Calculated properties

With r²SCAN, we obtain for Cr impurity at the Sigma 3 (112) symmetric tilt boundary about [1-10] in bcc Mo (Mo substitutional site, 1.4 Å off the boundary plane, 1 solute/0.73 nm²) (remark: this method missed its lab check) a segregation energy from a substitutional site in bulk Mo (negative if bound) of -0.04 eV.